With RPBE//rev-vdW-DF2, we obtain for (CH3)2NNH2 on F-precovered Ir(111) (11.6 F/nm²) (periodic surface cell of 1.03 square nanometres) (remark: the same calculation in rev-vdW-DF2 missed its lab check on clean surfaces) an E$_{ad}$ (negative = bound) of -2.10 eV and a change in adsorbate binding energy from the clean surface (positive = weakened, negative = strengthened) of -1.63 eV.
Calculations on CH$_2$F$_2$ on clean Ru(0001) (adsorbed as the whole molecule, 0.99 per square nanometre) with r2SCAN+rVV10 yield a surface deformation energy of 0.01 eV, a deformation energy of the adsorbate of 0.01 eV, an interaction term of the adsorption energy, with adsorbate and surface in their deformed geometries of -0.38 eV, a nonlocal dispersion contribution to the adsorption energy of -0.23 eV, an adsorption ΔZPE of 0.02 eV and a highest-frequency harmonic mode of the adsorbate of 3121 cm⁻¹.
Calculations on vacancy-compensated Al-doped Pca2₁ ZrO$_2$, Al on 6.25% of cation sites and vacancies on 1.56% of O sites (film orientation (111), biaxial strain +1%, alloy model: one Zr$_{30}$Al$_2$O$_{63}$ SQS, domain state: single, tensor axes: 1 = long axis, 3 = P direction from the fluorite reference) with DFT-PBEsol (remark: not checked against measurements) yield a C$_{44}$ of 62 GPa, a C$_{55}$ of 44 GPa and a C$_{66}$ of 83 GPa.
Calculations on rutile TiO2 with 1 Mg for Ti and 1 O vacancy in 8 formula units (lowest arrangement found, (110) film at -2% biaxial strain, space group Cm, the ideal rutile cell's axes a ≤ b, single domain at 0 K and fixed strain) with DFT (LDA) (remark: the same calculation in r2SCAN+rVV10 missed its lab check; for one orientation of the dopants; the cell is polar, so this may be a frozen ferroelectric's response; r2SCAN+rVV10 missed a lab check of how strain shifts anatase's soft mode; undoped rutile TiO2 comes out much too soft) yield a polarisation response to a 1 MV/cm field normal to the film, in the more polarisable sense of 6.93 μC cm⁻² and a capacitive energy density at 1 MV/cm (E ⊥ film plane, softer bias direction) of 3.66 J/cm³.
With HISS, we obtain for a Ge dangling bond (backed by two Si and one Ge) near the interface of SiO2 on relaxed Si0.25Ge0.75(001) (0.9 Å into the Si0.25Ge0.75 from interface 1, total charge +1, reaction: Ge-H + H on an anion → bare Ge + H2) (remark: one path at one site in one model; the same calculation in HSE06 missed its lab check) a transition-state energy relative to an isolated neutral dangling bond, gas-phase H$_2$ and a hole at the valence-band maximum of Si$_{0.25}$Ge$_{0.75}$ of 0.75 eV and an energy of the final configuration relative to an isolated uncharged dangling bond, H$_2$ in vacuum and a hole at the valence-band maximum of Si$_{0.25}$Ge$_{0.75}$ of 0.24 eV.
With r2SCAN+rVV10//rev-vdW-DF2, we obtain for the bond-breaking step MoF$_6$* → MoF$_5$* + fluorine adatom on molybdenum (110) with a preadsorbed CH$_3$ density of 5.3 nm⁻² (in-plane cell area 1.12 nm²) (remark: the same calculation in rev-vdW-DF2 missed its lab check on clean surfaces' barriers; the barrier may be too high, as the path starts above the reactants' lowest state) an activation barrier relative to the adsorbed reactant of 0.31 eV and a transition-state energy relative to the gas-phase reactant of -2.88 eV.
Calculations on the reaction Mo(MeCp)(CO)2(NO) → O* + C8H7MoNO2* (Mo(MeCp)(CO)2(NO) = dicarbonyl(methylcyclopentadienyl)(nitrosyl)molybdenum) at a full inhibitor layer of bis(dimethylamino)dimethylsilane (bound by SiMe2(NMe2)2 → SiC4H12N* + C2H6N*; 1.1 per nm²) on clean TiN(100) (A = 1.78 nm² per cell) with r2SCAN+rVV10 (remark: its electronic state is in doubt) yield a Bader partial charge on the reacting Ti atom in the transition-state structure of 1.95 e, a Bader partial charge on the reacting N atom in the transition-state structure of -0.80 e and a Bader partial charge on the reacting O atom in the transition-state structure of -0.84 e.
With transition-state theory on rev-vdW-DF2//r2SCAN+rVV10, we obtain for the reaction [C2H5S]* + Ru(tmm)(CO)3 → [C2H5S]Ru(tmm)(CO)2* + CO (Ru(tmm)(CO)3 = tricarbonyl(trimethylenemethane)ruthenium) at a full inhibitor layer of ethanethiol (bound by EtSH → C2H5S* + ½ H2; 6.1 per nm²) on clean (111) surface of copper (1.48 nm² surface unit cell, gas-phase pressure of 10 Pa) (remark: not checked against measurements; an upper limit; from a constrained structure, not a true saddle; other bonds change too; the true top may be higher; with estimated vibrations) an Arrhenius activation energy of the reaction from the adsorbed state at 250 °C of 2.47 eV, a log10 of the first-order rate constant for reaction of the adsorbed species, in s⁻¹, at 250 °C of -10.2 and a lg of the reactive collision probability at the surface at 250 °C of -26.4.
Calculations on a rearranged form of fluorinated monoclinic ZrO2(-111), with F, after replacing 3.0 O per nm² by 2 F each (1.33 nm² cell) with RPBE//r2SCAN+rVV10 (remark: a rebuilt layer, which a real surface needn't reach) yield a vacuum-level shift ΔE$_{vac}$ from the unmodified surface, with the slab-interior potential as reference of -0.22 eV.
Calculations on gaseous Ti(NMe2)2 (name: bis(dimethylamido)titanium) with PBE0-D3(BJ)//ωB97X-D3(BJ) (remark: the singlet is spin-contaminated, so the true gap is probably about twice this) yield an electronic energy of the singlet state with respect to the triplet state of 0.34 eV.
With DFT-r2SCAN, we obtain for a Si$_{Hf}$ center in m-hafnium dioxide (charge state 0) (remark: such values missed their lab check) an O 1s initial-state CLS (binding-energy scale, perfect-crystal reference) of one atom at a distance of 1.6 Å from the defect centre of 0.59 eV, an initial-state O 1s core-level binding-energy shift relative to the perfect crystal (single atom 1.7 Å from the defect center, lower value of the 2 inequivalent sites at that distance) of 0.24 eV, an O 1s BE(defective) − BE(pristine), initial state only, 2-atom mean for the higher-valued of 2 kinds of site at 1.7 Å from the defect centre of 0.57 eV, an O 1s initial-state CLS (binding-energy scale, perfect-crystal reference) of one atom at a distance of 2.7 Å from the defect centre of -0.52 eV, an O 1s initial-state CLS (binding-energy scale, perfect-crystal reference) of one atom at a distance of 2.8 Å from the defect centre of -0.70 eV and an O 1s initial-state CLS (binding-energy scale, perfect-crystal reference) of one atom at a distance of 2.9 Å from the defect centre of -0.70 eV.
Calculations on Mn migration by the interstitial mechanism in zinc-blende SiGe in F-43m (an ordered alloy, path: the lowest for long-range travel, charge +1) with DFT-PBEsol (remark: not checked against measurements) yield a minimum eigenvalue of ΔP$_{ij}$ = P$_{ij}$(saddle) − ⟨P$_{ij}$(ground state)⟩, averaged over orientations, P being the elastic dipole tensor (positive for expansion) of 2.0 eV, an intermediate principal component of the activation elastic dipole, saddle point minus orientation-averaged ground state (positive if it expands the crystal) of 2.6 eV and a maximum eigenvalue of the elastic dipole difference P$_{saddle}$ − ⟨P$_{gs}$⟩, with ⟨ ⟩ the average over orientations (positive = expansive) of 5.4 eV.
Calculations on gaseous W(iPr)F5 (name: pentafluoro(isopropyl)tungsten) with binary-encounter-Bethe (BEB) theory on Hartree-Fock orbitals with an ωB97M-V threshold (remark: not checked against measurements; Hartree-Fock's electronic state may differ from DFT's) yield a total EI cross section (100 eV) of 15.0 Å², a total EI cross section (200 eV) of 13.3 Å², a total EI cross section (500 eV) of 8.55 Å² and a total EI cross section (1000 eV) of 5.39 Å².
With DFT-PBEsol, we obtain for pseudomorphic Co on graphene (remark: the same calculation in r2SCAN+rVV10 missed its lab check on wetting) a differential formation energy per atom of monolayer 1, unstrained bulk metal reference (wetting if negative) of 1.74 eV, an energy change per atom on transferring metal from its unstrained bulk to monolayer 2 of -0.29 eV, an energy change per atom on transferring metal from its unstrained bulk to monolayer 3 of 0.05 eV, a Δγ = (E$_{ML}$/sub − E$_{sub}$ − N E$_{bulk}$)/A of 5.32 J m⁻² and a binding energy per atom of the first monolayer relative to free atoms (positive = bound) of 4.08 eV.
With optB88-vdW//rev-vdW-DF2, we obtain for the dissociation of adsorbed PH into adsorbed H and P on Si-terminated hexagonal MoSi$_2$(10-11) (remark: the same calculation in rev-vdW-DF2 missed its lab check; the top lies below the separated reactants or products) an activation barrier relative to the adsorbed reactant of -0.02 eV.
Calculations on gaseous TiF4(py) (name: tetrafluoro(pyridine)titanium) with r2SCAN-D4//ωB97X-D3(BJ) (remark: not checked against measurements) yield a vertical IP of 10.40 eV, an adiabatic IP (cation fragments into a weakly bound complex) of 9.48 eV, a vertical electron affinity EA_v of 0.82 eV, an EA (adiabatic, anion made up of loosely associated fragments) of 0.70 eV and a negative-ion vertical detachment energy (ion made up of loosely held fragments) of 2.46 eV.